First-principles data

formula, symmetry, theory, result
CaTa4N6, "Cmcm, No. 63", DFT (r2SCAN), interband ε2 (3 eV) 6.2; interband ε2 (5 eV) 7.2
ThAl2, Fd-3m, DFT (r2SCAN), interband ε2 (3 eV) 19; interband ε2 (5 eV) 7.6
SrPd4SbP2, "P4/mmm, No. 123", DFT (r2SCAN), interband ε2 (0.5 eV) 48; interband ε2 (0.75 eV) 27; interband ε2 (1 eV) 22; interband ε2 (1.25 eV) 15; interband ε2 (1.5 eV) 11; interband ε2 (2 eV) 7.7
BaSr4Al9, "R-3m, No. 166", DFT (r2SCAN), interband ε2 (0.5 eV) 53; interband ε2 (0.75 eV) 45; interband ε2 (1 eV) 35; interband ε2 (1.25 eV) 25; interband ε2 (1.5 eV) 22; interband ε2 (2 eV) 21
Sr3AgGa2, "Cmmm, No. 65", DFT (r2SCAN), interband ε2 (0.5 eV) 47; interband ε2 (0.75 eV) 41; interband ε2 (1 eV) 30; interband ε2 (1.25 eV) 22; interband ε2 (1.5 eV) 11; interband ε2 (2 eV) 8.8
La2Ag6Al3, "P-62m, No. 189", DFT (r2SCAN), interband ε2 (3 eV) 7.2; interband ε2 (5 eV) 7.3
ordered La2Br2.5Cl0.5, "C2/m, No. 12", r2SCAN+rVV10, interband ε2 (0.5 eV) 25; interband ε2 (0.75 eV) 27; interband ε2 (1 eV) 20; interband ε2 (1.25 eV) 11; interband ε2 (1.5 eV) 8.2; interband ε2 (2 eV) 5.9
Zr3Rh4Sn, "Pm, No. 6", DFT (r2SCAN), interband ε2 (3 eV) 18; interband ε2 (5 eV) 13
AgCuZnGeTe4, "I-4, No. 82", r2SCAN+rVV10, interband ε2 (0.5 eV) 5.0; interband ε2 (0.75 eV) 7.4; interband ε2 (1 eV) 8.9; interband ε2 (1.25 eV) 8.3; interband ε2 (1.5 eV) 6.0; interband ε2 (2 eV) 3.9
YPd5Ag2, "I4/mmm, No. 139", DFT (r2SCAN), interband ε2 (3 eV) 14; interband ε2 (5 eV) 6.1
ScZrFeCo, "P4mm, No. 99", DFT (r2SCAN), interband ε2 (3 eV) 19; interband ε2 (5 eV) 12
Ba2PdSn2, "C2/m, No. 12", DFT (r2SCAN), interband ε2 (0.5 eV) 15; interband ε2 (0.75 eV) 18; interband ε2 (1 eV) 15; interband ε2 (1.25 eV) 18; interband ε2 (1.5 eV) 18; interband ε2 (2 eV) 16
VW2Mo, "P4/mmm, No. 123", DFT (r2SCAN), interband ε2 (3 eV) 22; interband ε2 (5 eV) 20
HfMo2, "I4/mmm, No. 139", DFT (r2SCAN), interband ε2 (3 eV) 23; interband ε2 (5 eV) 15
MoPd9Ag2, "P4/mmm, No. 123", DFT (r2SCAN), interband ε2 (3 eV) 14; interband ε2 (5 eV) 5.4
YScMg2, "P4/mmm, No. 123", DFT (r2SCAN), interband ε2 (0.5 eV) 35; interband ε2 (0.75 eV) 21; interband ε2 (1 eV) 16; interband ε2 (1.25 eV) 19; interband ε2 (1.5 eV) 21; interband ε2 (2 eV) 16
CaCu4In, "F-43m, No. 216", DFT (r2SCAN), interband ε2 (0.5 eV) 54; interband ε2 (0.75 eV) 7.5; interband ε2 (1 eV) 8.8; interband ε2 (1.25 eV) 12; interband ε2 (1.5 eV) 21; interband ε2 (2 eV) 29
Fe2Rh, "Cmmm, No. 65", DFT (r2SCAN), interband ε2 (3 eV) 21; interband ε2 (5 eV) 6.8
ScCoNiIn, "F-43m, No. 216", DFT (r2SCAN), interband ε2 (0.5 eV) 19; interband ε2 (0.75 eV) 30; interband ε2 (1 eV) 34; interband ε2 (1.25 eV) 36; interband ε2 (1.5 eV) 20; interband ε2 (2 eV) 19
TaPd8Al2, Immm, DFT (r2SCAN), interband ε2 (0.5 eV) 42; interband ε2 (0.75 eV) 32; interband ε2 (1 eV) 24; interband ε2 (1.25 eV) 23; interband ε2 (1.5 eV) 27; interband ε2 (2 eV) 27
Zr3Ti2Ga3, "P6_3/mcm, No. 193", DFT (r2SCAN), interband ε2 (0.5 eV) 42; interband ε2 (0.75 eV) 38; interband ε2 (1 eV) 31; interband ε2 (1.25 eV) 27; interband ε2 (1.5 eV) 25; interband ε2 (2 eV) 22
Y3IrCu2Al3, "P-62m, No. 189", DFT (r2SCAN), interband ε2 (3 eV) 12; interband ε2 (5 eV) 8.3
HoRh4B4, P42/nmc, DFT (r2SCAN), interband ε2 (3 eV) 16; interband ε2 (5 eV) 8.6
ScAsSe, "I4/mmm, No. 139", DFT (r2SCAN), interband ε2 (3 eV) 13; interband ε2 (5 eV) 9.2
Zr3Ag, "Pm-3n, No. 223", DFT (r2SCAN), interband ε2 (0.5 eV) 57; interband ε2 (0.75 eV) 48; interband ε2 (1 eV) 48; interband ε2 (1.25 eV) 42; interband ε2 (1.5 eV) 49; interband ε2 (2 eV) 22
Ni6IrPt, "P4/mmm, No. 123", DFT (r2SCAN), interband ε2 (0.5 eV) 90; interband ε2 (0.75 eV) 45; interband ε2 (1 eV) 40; interband ε2 (1.25 eV) 39; interband ε2 (1.5 eV) 32; interband ε2 (2 eV) 26
TlCuZrTeS2, "Cmcm, No. 63", r2SCAN+rVV10, interband ε2 (3 eV) 7.1; interband ε2 (5 eV) 8.1
silver tellurate (Ag2TeO4), "Fddd, No. 70", DFT (r2SCAN), interband ε2 (3 eV) 1.9; interband ε2 (5 eV) 2.4
Sc11Ir4Al9, Cmmm, DFT (r2SCAN), interband ε2 (3 eV) 14; interband ε2 (5 eV) 9.7
Y4GaGeTe2, "P2/m, No. 10", r2SCAN+rVV10, interband ε2 (0.5 eV) 32; interband ε2 (0.75 eV) 22; interband ε2 (1 eV) 16; interband ε2 (1.25 eV) 13; interband ε2 (1.5 eV) 11; interband ε2 (2 eV) 8.1
HfNb2Ir, F-43m, DFT (r2SCAN), interband ε2 (3 eV) 18; interband ε2 (5 eV) 13
Na3Sr7Pt2, "Cmmm, No. 65", DFT (r2SCAN), interband ε2 (3 eV) 2.3; interband ε2 (5 eV) 1.4